First-principles data

| crystal | symmetry | case | functional | mean NN distance [Å] | avg. NN distance at the Sc site (6 neighbors) [Å] |
|---|---|---|---|---|---|
| Sc3AlO6 | R3 | on the lattice of In3AlO6 | GGA-PBEsol | 2.027 | 2.168 |